Nb2CAs MAX phase in P63/mmc; DFT-PBEsol; a-axis lattice constant 3.298 angstrom; cell length c 11.911 angstrom; vs measured: a = 3.31, c = 11.9 Å (MAX phase)